First-principles data

At the DFT (LDA) level, PdPtAuZn (I4/mmm) shows an enthalpy of formation of -0.34 eV/atom.
At the rev-vdW-DF2 level, hexagonal Ge₂Bi₂Te₅ (-2.4% (0001) biaxial strain, out-of-plane dimension fixed) (remark: doubtful: the gap is so narrow that the bands may be inverted) shows an electron band mass of 0.12 m_e.
According to HSEsol, Rb₃KZn₂Pb₂ (Pm) (same cell size and shape as Rb₃KCd₂Pb₂) has a calculated direct band gap of 0.652 eV.
At the hybrid DFT (HSE06) level, Li₂BeSiTe₄ (P1) ((001) biaxial strain, ε = +4.5%) (remark: doubtful) shows an electron band mass of 0.62 m_e.
According to DFT (r2SCAN), Y₃Rh₂AuIn₃ (P6̄2m) has an average volume per atom of 21.7 Å³ per atom.
At the r2SCAN+D3(BJ) level, Sn₂TiS₂Se₄ (P3m1) shows an average volume per atom of 23.8 Å³ per atom.
At the DFT (r2SCAN) level, delafossite AgInO2 (R-3m) shows an incompressibility of 126 GPa.
According to r2SCAN+D3(BJ), carbon dioxide (P4₂/mnm) (under 0.5 GPa) has a unit cell dimension c of 4.592 angstrom, a mass per unit volume of 1.828 g/cc and an avg. NN distance rNN of 1.160 angstrom. When CO2 (cubic, Pa-3) at ambient pressure is measured, the density is 1.56 g/cm³ (194 K).
According to hybrid DFT (HSE06), CuGa₄MnSe₈ (R3m) ((0001) biaxial strain, ε = +4.5%) has an average volume per atom of 23.1 Å³ per atom.
At the WC level, a 2D sheet of Mo₂S₂SeTe shows a calculated direct band gap of 1.347 eV.
According to hybrid DFT (HSE06), Mg2Zn2Se3Te (C2) (remark: doubtful: it includes the strain energy of another functional's geometry) has an enthalpy of formation of -1.04 eV/atom.
According to DFT (r2SCAN), Pb₂Se₃ (C2/c) (remark: doubtful: it includes the strain energy of another functional's geometry) has an enthalpy of formation of -0.44 eV/atom.
At the DFT-PBEsol level, SrCd2As2 (P-3m1) shows a VRH shear modulus G of 31.06 GPa, a VRH Young's modulus of 78.08 GPa, a second-order elastic constant C11 of 106.5 GPa, a second-order elastic constant C12 of 35.04 GPa and a second-order elastic constant C13 of 29.37 GPa.
According to HSEsol, a 2D sheet of C₃NH₅Br has an electron affinity (EA) of 2.17 eV.
At the hybrid DFT (HSE06) level, nickel titanate (Pnma) shows a calculated band gap of 3.40 eV.
At the rVV10 level, Sn2VMo2Te10 (P-3m1) shows a density of states within about 0.4 eV of the Fermi energy of 0.874 states/eV per atom, a spin polarization ratio near the Fermi energy of 15.19 % and a maximum local spin moment of 1.588 μB.